## α-cristobalite SiO2(101) surface with 4.9 single silanol groups per nm², O atom (in C6H15HfO3; bonded to C and Hf; one of 2 alike) of the adsorbed product of the step O-Hf(OiPr)3* + H2O → O-Hf(OH)(OiPr)2* + iPrOH (earlier: Hf(OiPr)4 monomer binds at O-H and loses OiPr as iPrOH), adsorbate coverage of 0.61 per nm²
PBEsol ΔSCF on r2SCAN+rVV10 geometries results
remark: its lab check passed, but had no case like this; the product may have lower forms
BE(O 1s) relative to E_vac of the surface prior to adsorption (single-line experimental calibration): 536.94 eV
O 1s binding energy shift relative to the substrate peak: -1.01 eV

## clean α-Al2O3(0001), O atom (bonded to C, and to Al of the surface; accepting an H bond from O) of intact adsorbed hexafluoroacetylacetone (enol), adsorbate coverage of 0.73 per nm²
HSE06 ΔSCF on r2SCAN+rVV10 geometries results
remark: its lab check passed, but had no case like this; at best metastable, as a reacted form is lower; a bond of the surface opens
BE(O 1s) relative to E_vac of the surface prior to adsorption (single-line experimental calibration): 537.36 eV
O 1s binding energy shift relative to the substrate peak: 2.12 eV

## OH-terminated m-HfO2(-111) (terminal OH: 2.3 nm⁻², bridging OH: 2.3 nm⁻²), O atom (in C5H9O2; bonded to C, and to Hf of the surface; one of 2 alike) of reacted tBuCOOH (split into C5H9O2 (on Hf) and H (on O)), adsorbate coverage of 0.76 per nm²
HSE06 ΔSCF on r2SCAN+rVV10 geometries results
remark: its lab check passed, but had no case like this; other products may be lower
BE(O 1s) relative to E_vac of the surface prior to adsorption (single-line experimental calibration): 537.08 eV
O 1s binding energy shift relative to the substrate peak: 1.88 eV

## a-InGaZnO4 functionalized with OH at 6.9 groups/nm², surface O atom (bonded to Zn and Ga, and to B of the adsorbate; 0.5 Å below the adsorbate-free surface's top heavy atom) beside reacted B2H6 (split into B2H5 (on O) and H (on Ga)), adsorbate coverage of 0.86 per nm²
r2SCAN ΔSCF on r2SCAN+rVV10 geometries results
remark: its lab check passed, but had no case like this; one small patch, and a learned potential made the glass; the surface is metastable, as it has a lower form; other products may be lower
BE(O 1s) relative to E_vac of the surface prior to adsorption (single-line experimental calibration): 536.48 eV
O 1s binding energy shift relative to the substrate peak: 1.94 eV
O 1s initial-state shift vs. the substrate line: 0.88 eV
ΔBE_final(O 1s) vs. substrate peak: 1.06 eV